First-principles data

At the r²SCAN level, the 121Sb Mössbauer spectrum of Sr2GaSbS5 (space group Cmc21) shows an isomer shift against InSb (Sb) of -7.55 mm/s, a quadrupole coupling (Sb) of 7.62 mm/s, a field gradient Vzz (Sb) of -17.4 ×10²¹ V/m² and a field gradient's asymmetry (Sb) of 0.06.

At the r²SCAN shifted to the HSE06 gap level, CuU3O10 (space group P-1) shows an onset of direct absorption at 1 per μm of 3.57 eV, a computed onset above band gap of 0.33 eV, an onset of direct absorption at 10 per μm of 4.18 eV, a direct absorption at 589 nm of 0.00 per μm and an efficiency of an ideal solar cell 0.5 μm thick by direct absorption of 1.2 %.

According to r²SCAN, Fe2Pd5Cu (space group I4/mmm) has a net moment of 0.00 μB/atom.

At the r²SCAN+rVV10 level, Rb4CeU3Te8 (space group R-3m) shows an electron density of states mass of 0.64 m_e, an effective density of conduction states at 300 K of 1.3e+19 per cm³, a distance to the next conduction band of its spin of 0.00 eV, a distance to the conduction bottom of the other spin of 0.38 eV, a hole mass of 0.94 m_e and a hole density of states mass of 0.91 m_e.

According to r²SCAN, CrMn2CuN (space group P-4m2) has an energy of formation of -0.32 eV/atom.

At the r²SCAN level, TlMn3S5 (space group P-1) shows an electrons per atom (filled shells, Tl 6s) of 1.9, a band centre from the Fermi level (filled shells, Tl 6s) of -5.13 eV, an electrons per atom (filled shells, Tl 6p) of 0.9, an electrons per atom (filled shells, Mn 3d) of 5.3, a band centre from the Fermi level (filled shells, Mn 3d) of -3.46 eV and an electrons per atom (filled shells, S 3p) of 4.8.

According to r²SCAN, Ag2Pd(NO2)4 (space group P21/c) has a mean electron mass of 5.90 m_e.

At the r²SCAN level, ScHfAs2 (space group R-3m) shows an absorption of a small sphere in water (400 to 700 nm) of 13 μm²/μm³ and an absorption of a small sphere in water (700 to 1350 nm) of 13 μm²/μm³.